a search for hops corrected in HSE06 (with a learned potential, which alone relaxed some or all structures) run on Y2Ge2O7 (space group P43212), ion: Cu, by: interstitial, directions: 1 finished: HSE06 migration barrier of interstitial Cu along the lowest-energy path = 1.297 eV
a search for hops corrected in HSE06 (with a learned potential, which alone relaxed some or all structures) run on scheelite-type SrMoO4 (space group I41/a), ion: Cu, by: interstitial, directions: 1 finished: HSE06 migration barrier of interstitial Cu along the lowest-energy path = 0.959 eV
a search for hops corrected in HSE06 (with a learned potential, which alone relaxed some or all structures) run on wolframite nickel tungsten oxide finished: HSE06 migration barrier of interstitial Cu along the lowest-energy path = 0.307 eV
a search for hops corrected in HSE06 (with a learned potential, which alone relaxed some or all structures) run on TiSn2O6 (space group P42/mnm), ion: Cu, by: interstitial, directions: 1 (remark: here with no correction for the supercell's size) finished: HSE06 migration barrier of interstitial Cu along the lowest-energy path = 0.536 eV
a search for hops corrected in HSE06 (with a learned potential, which alone relaxed some or all structures) run on Co3Fe4(PO4)6 (space group #2), ion: Cu, by: interstitial, directions: 1 finished: HSE06 migration barrier of interstitial Cu along the lowest-energy path = 1.641 eV
a search for hops corrected in HSE06 (with a learned potential, which alone relaxed some or all structures) run on Co3Al2Si3O12 (space group #230), ion: Cu, by: interstitial, directions: 1 finished: HSE06 migration barrier of interstitial Cu along the lowest-energy path = 1.22 eV